DFT results

amorphous HfO2 with 6.7 OH per nm², reaction PCl3 → PCl2* + Cl*, 1.19 nm² cell / r²SCAN+rVV10 (remark: an unconfirmed saddle; one patch of a glass that a learned potential made; other bonds change too) / P-O distance at the transition state (a bond that the reaction forms) 2.39 Å / Cl-Hf distance at the transition state (a bond that the reaction forms) 3.06 Å / P-Cl distance at the transition state (a bond that the reaction breaks) 2.25 Å / lower bound on the transition state's imaginary frequency 60 cm-1